Calculated properties

Compound & Space group & Method & Result \\
\hline
GeIr & #62 & r2SCAN & CIELAB lightness 72; CIELAB a* (+ red, − green) 1; CIELAB yellow-blue coordinate b* -1; C* 2 \\
PtSi & R-3m & r2SCAN & ρλ along the worst axis 10.9 ×10⁻¹⁶ Ω m² \\